First-principles data

Formula & Symmetry & Theory & Remark & ΔH$_{mix}$ relative to LaYSbBi (R3m) and LaLuSbBi (R3m) [meV/atom] \\
\hline
monoclinic La$_3$YLu$_2$Sb$_3$Bi$_3$ & Cm, No. 8 & optB88-vdW & doubtful: it includes the strain energy of another functional's geometry & 0.770 \\